DFT-r2SCAN run on tetragonal Nb₅WMn₄(110) surface (P4/mmm, tetragonal), 8.7 Å film finished: magnetic moment = 0.57 μB per atom
WC run on tetragonal MgYSc(100) surface (P4/nmm, tetragonal), 8.4 Å film (remark: doubtful: it includes the strain energy of another functional's geometry) finished: surface energy = 1.26 J/m²
DFT-HSE06 run on NiTa₂S₆, neutral Va_S defect (next to 1 Ni and 2 Ta) in a sheet, 27-atom cell finished: density of states within about 0.4 eV of the Fermi level = 0.128 states/eV per atom
DFT-PBEsol run on orthorhombic Ag₃PS₄ (Pmn2₁, orthorhombic), C_P defect, 1 in 4 finished: substitution energy = 2.85 eV
DFT-r2SCAN run on tetragonal GaGe₂Bi (I4̄2d, tetragonal) finished: volume = 27.5 Å³ per atom
DFT-HSE06 run on tetragonal Ag₄TeO₅ (I4/m, tetragonal) finished: computed band gap = 0.87 eV
HISS run on hexagonal Sc₄GaN₃ (P6₃/mmc, hexagonal) finished: density of states within about 0.4 eV of the Fermi level = 0.167 states/eV per atom
DFT-PBEsol run on monoclinic Al₅P₄As (Cm, monoclinic), neutral Va_P defect (site 3 of 4), 50-atom cell finished: net spin moment of the cell = 1 μB, largest spin moment on one atom = 0.095 μB
rVV10 run on monoclinic SnPt₃S₄Se₄ (Cm, monoclinic), neutral S_Pt defect (next to 3 S and 3 Se), 36-atom cell finished: mean outward shift of the defect site's first shell of neighbours = 0.088 Å, largest shift of a host atom = 0.209 Å
WC run on cubic SiN₂(001) surface (Pa3̄, cubic), 8.9 Å film finished: electron affinity = 2.56 eV
DFT-r2SCAN run on hexagonal Zr₃C₂S (P6₃/mmc, hexagonal), neutral Va_C defect, 48-atom cell finished: density of states within about 0.4 eV of the Fermi level = 0.267 states/eV per atom
PET-MAD-S 1.6 (machine-learned potential) run on monoclinic Ge₇S₂Se₂Te₃ (Cm, monoclinic), neutral Geᵢ defect, 56-atom cell, from the pure elements finished: formation energy = 1.27 eV
DFT-PBEsol run on monoclinic Ag₂PdO₂(110) surface (C2/m, monoclinic), 11.3 Å film finished: ionization energy = 5.71 eV
DFT-r2SCAN run on In2O3 (C2/m), (001) surface, 13.2 Å film finished: surface energy = 0.96 J/m²
r2SCAN+D4+SOC run on rhombohedral LaOH(112̄0) surface (R3̄m, rhombohedral), 8.0 Å film finished: ionization energy = 4.26 eV
DFT-r2SCAN run on tetragonal BaZrN₂ (I4̄2d, tetragonal), C_N defect, 25% C finished: lattice constant c = 8.577 Å, mean distance from the doped site to its 2 nearest neighbours = 2.218 Å, change in volume per atom = 3.132 %
DFT-HSE06 run on orthorhombic SrPtZn (Pnma, orthorhombic), Pd_Pt defect, 1 in 8 finished: density of states within about 0.4 eV of the Fermi level = 0.285 states/eV per atom
DFT-r2SCAN run on rhombohedral Sc₈CN₃S₃ (R3̄m, rhombohedral), neutral S_C defect, 60-atom cell, from the pure elements finished: formation energy = -1.51 eV
DFT-PBEsol run on tetragonal CrBr₂(001) surface (P4₂/mnm, tetragonal), 3.7 Å film finished: surface energy = 0.25 J/m²
r2SCAN+SOC run on Y3PdZn3Si2 (P-62m), (10-10) surface, 11.7 Å film finished: work function = 2.98 eV
PET-OMat-S (machine-learned potential) run on triclinic Sn₂GeSi₂ (P1̄, triclinic), In_Ge defect, 1 in 6 finished: substitution energy = 0.30 eV
r2SCAN+rVV10 run on double perovskite In₂MnNiO₆(010) surface, 10.6 Å film finished: largest spin moment on one atom = 2.756 μB
OFR2 run on trigonal NbMo₂ (P3̄m1, trigonal) (remark: doubtful: it includes the strain energy of another functional's geometry) finished: formation energy = -0.10 eV per atom
DFT-PBEsol run on orthorhombic K₂CuPbN₆O₁₂ (Fmmm, orthorhombic), neutral Va_O defect, 44-atom cell finished: density of states within about 0.4 eV of the Fermi level = 0.170 states/eV per atom, net spin moment of the cell = 0.017 μB, largest spin moment on one atom = 0.353 μB
DFT-PBEsol run on orthorhombic NdIrInAl₃Ga (Fmmm, orthorhombic) (remark: not the ground state) finished: magnetic moment = 0.48 μB per atom
TPSS run on tetragonal Al₅NP₄ (I4̄, tetragonal), neutral P_Al defect (next to 4 P), 30-atom cell finished: net spin moment of the cell = 0.051 μB, largest spin moment on one atom = 0.005 μB
DFT-HSE06 run on cubic Tl₂GeF₆ (Fm3̄m, cubic) (remark: doubtful: it includes the strain energy of another functional's geometry) finished: formation energy = -2.35 eV per atom
DFT-PBEsol run on HfTi₂Sb, thin (001)-oriented layer, about 8 Å thick (on the ordered crystal's own axes) finished: lattice constant a = 3.889 Å, lattice constant b = 20.00 Å, mean distance to the nearest neighbour = 2.764 Å, height between the outermost atoms = 6.480 Å
HISS run on orthorhombic RuSn₃Pb₅ (Amm2, orthorhombic) finished: volume = 26.9 Å³ per atom
rev-vdW-DF2 run on HfCoIn5 (P4/mmm), Cd substituting for In (12-fold site), 1 in 20 (remark: doubtful: it includes the strain energy of another functional's geometry) finished: substitution energy = -0.28 eV
SevenNet-0 (machine-learned potential) run on orthorhombic Mo₈Co₃Ir₅ (Fmm2, orthorhombic) finished: transverse speed of sound in a polycrystal = 1.772 km/s, elastic Debye temperature = 246.4 K
DFT-r2SCAN run on Hf2Zr2VN5 (C2/m), (100) surface, 13.7 Å film finished: magnetic moment = 0.15 μB per atom